Calculated properties

Formula & Case & Theory & Remark & Et − Ev (+3/+1), a-InGaZnO4 [eV] & (+3/+1) charge transition level below the CBM of amorphous InGaZnO4 [eV] & Et − Ev (+3/+1), a-SiO2 [eV] & (+3/+1) charge transition level below the CBM of amorphous SiO2 [eV] \\
\hline
interstitial In near the interface of amorphous SiO2 on amorphous InGaZnO4 (model 2) & 0.6 Å into the amorphous SiO2 from interface 1, bonded to 6 O at charge +3, bonded to 6 O at charge +1 & HSE06 hybrid DFT & one site in one model; includes a wider rearrangement of the stack; not converged with the cell's size; this method missed its lab check & 2.38 & 0.24 & 3.82 & 3.65 \\